Computed values

* CuAlSSe in Cc: r2SCAN harmonic average of the effective mass of holes over crystal directions 0.598 m_e